Computed values

At the r²SCAN+rVV10 level, a surface O atom (bonded to 2 Al, and to Si of the adsorbate; 0.1 Å above the adsorbate-free surface's top heavy atom) beside reacted SiMe3Cl (split into C3H9Si (on O) and Cl (on Al)) on clean a-Al2O3 slab (adsorbate coverage of 0.90 per nm²) (remark: one small patch, and a learned potential made the glass; other products may be lower) shows a shortest O–Al bond of 1.83 Å, a maximum bond distance r_max(O–Al) of 1.93 Å and a length of the O-Si bond to the adsorbed species of 1.72 Å. According to rev-vdW-DF2//r²SCAN+rVV10, an initially clean hexagonal La2O3(0001) slab in which 0.8 O nm⁻² have each been replaced by 2 F (surface unit cell of 1.20 nm²) has a vacuum level offset between the modified and unmodified surfaces (modified minus unmodified), referenced to the bulk-like region of the slab of 0.03 eV. At the HSE06 hybrid DFT level, Ag replacing Si (Ag_{Si}) in 4H-SiC (space group P63mc) (4H polytype, charge -2, spin 1/2, on the hexagonal site of Si, about C1 symmetry, nucleus: C with 4 Si at 1.87 to 1.90 Å, 2.91 Å from the atom with the most spin) shows a principal ¹³C hyperfine coupling constant of smallest magnitude of 7.21 MHz, an intermediate-magnitude principal value of the ¹³C hyperfine tensor of 7.31 MHz, a largest-magnitude principal component of the carbon-13 HFC tensor of 24.1 MHz and a part of the ¹³C hyperfine constant a_iso due to core-electron spin polarization of -6.19 MHz. According to rev-vdW-DF2, HfSSe (S/Hf/Se, bottom to top) atop monolayer SnS2, AbC BaC stacking (sites labeled bottom to top, uppercase for anions and lowercase for cations, strained to the same lattice parameter) (remark: not checked against measurements) has an Ev vs. top-surface vacuum level of -5.927 eV and an energy of the conduction band bottom with the top-side vacuum level set to zero of -5.462 eV. At the r²SCAN ΔSCF level, an O atom (of a hydroxyl; neighbours Zn at 2.05 Å (which has 5 O), Zn at 2.09 Å (5 O), In at 2.27 Å (6 O); H at 1.014 Å; 1.01 Å from the defect) at interstitial H (charge -1; as a hydroxyl; nearest metals Zn at 2.2 Å, In at 2.4 Å, In at 2.6 Å, Zn at 2.7 Å and Zn at 2.8 Å) in amorphous indium gallium zinc oxide with an atomic ratio of In:Ga:Zn = 2:1:3 (remark: a learned potential made the glass; it may ionize in a larger cell; metals trap two of the electrons, and in HSE06 such forms are almost never as stable as charge +1; without the cell's charged background, about 0.2 eV higher per unit of positive charge) shows an O 1s core-level shift (CLS) from the mean O binding energy in the pristine film of 0.81 eV. According to collision-limit rate theory on PW6B95-D3(BJ)//ωB97X-D3(BJ), the gas-phase ligand exchange TaH3(CH3O)2 + BH3 → TaH4(CH3O) + BH2OCH3 (remark: not checked against measurements; no saddle was found, and the real rate may be far lower; the pair may be trapped as a complex) has an upper bound on log10 k_HPL at 100 °C (k in cm³/molecule/s) of -15.7, an upper bound on log10 k_HPL at 200 °C (k in cm³/molecule/s) of -14.0, an upper bound on log10 k_HPL at 300 °C (k in cm³/molecule/s) of -12.9 and an upper bound on log10 k_HPL at 400 °C (k in cm³/molecule/s) of -12.1. According to rev-vdW-DF2, the reaction Rh(MeCp)(chd)(g) + 5/4 chd(g) → Rh(s) + 13/4 C6H6(g) + 11/4 H2(g) (chd: 1,3-cyclohexadiene) (remark: this method missed its lab check, putting depositions too far uphill) has a reaction energy (electronic) of -0.59 eV, a ΔrG at 200 °C, pi = 1 bar for every gas of -3.38 eV, a ΔrG at 300 °C, pi = 1 bar for every gas of -3.84 eV and a ΔrG at 400 °C, pi = 1 bar for every gas of -4.31 eV. At the ωB97M-V//ωB97X-D3(BJ) level, gaseous As(NEtMe)2(OH) (name: bis(ethylmethylamino)(hydroxy)arsine) shows a positive-ion energy change on relaxing from the neutral's geometry of -0.62 eV. At the HSE06 on r²SCAN geometries level, the O atom (of those within 4 Å) whose 1s level changes most at an O vacancy holding one H (charge +1) in amorphous indium gallium zinc oxide with an atomic ratio of In:Ga:Zn = 10:1:1 (remark: such values missed their lab check; a learned potential made the glass; some sites aren't minima in HSE06) shows an unsigned ¹⁷O QCC (C_Q), avg. of 21 sites of 3.60 MHz, a minimum magnitude of the ¹⁷O quadrupolar coupling constant C_Q over 21 sites of 1.54 MHz, a maximum magnitude of the ¹⁷O quadrupolar coupling constant C_Q over 21 sites of 6.19 MHz, a site-to-site variation in the absolute ¹⁷O quadrupole coupling constant C_Q (1σ, 21 sites) of 1.68 MHz, a ⟨abs(C_Q)⟩ of ¹⁷O over 7 sites bonded to 3 In of 5.25 MHz and a ⟨abs(C_Q)⟩ of ¹⁷O over 4 sites bonded to 4 In of 2.36 MHz. According to HSE06 on r²SCAN geometries, an O atom (bonded to 1 In and 2 Ga; 1.75 Å from the defect) at an O vacancy (charge +2; the missing O was bonded to 3 Ga; nearest metals Ga at 1.6 Å, Ga at 2.4 Å, Ga at 3.1 Å, In at 3.3 Å and Ga at 3.6 Å) in amorphous In-Ga oxide (In:Ga = 1:5) (remark: such values missed their lab check; a learned potential made the glass; includes a lasting rearrangement of the glass) has a ¹⁷O NMR quadrupolar coupling parameter C_Q of 5.53 MHz. At the rev-vdW-DF2 level, an ordered monolayer of the thiol C4H10S (R-SH → RS* + ½ H2, R = butyl) on bare θ-TaN(0001), ending in Ta (4.48 molecules/nm², 1 per cell) (remark: not checked against measurements; the uncoated surface has a lower, rebuilt form) shows an energy change per molecule on reaction of the gas with the uncoated surface (negative if energy is released) of -3.24 eV and an areal reaction energy ΔE/A (uncoated surface and gas as reference, ΔE < 0 favorable) of -14.5 eV/nm². According to HSE06 hybrid DFT, Pt replacing Ga (Pt_{Ga}) in ordered Ga0.875Al0.125As (space group F-43m) (chemically ordered alloy, 4a site, 4 As neighbors, mean bond length 2.46 Å) has a maximum stable charge state of 1 e.